Calculated properties

Formula; Case; Theory; Remark; C 1s BE (vs. E_vac of the adsorbate-free surface, one-point calibration to experiment) [eV]
surface-hydroxylated m-HfO2(001) (7.6 OH_br/nm²); "C atom (in C7H12HfNO; bonded to 3 H and N; one of 2 alike) of the adsorbed product of the step O-Hf(C5H5)(NMe2)2* + H2O → O-Hf(C5H5)(NMe2)(OH)* + HNMe2 (earlier: HfCp(NMe2)3 binds at O-H and loses NMe2 as HNMe2), adsorption density 0.95 nm⁻²"; PBEsol ΔSCF on r2SCAN+rVV10 geometries; "its lab check passed, but had no case like this; the product may have lower forms"; 290.32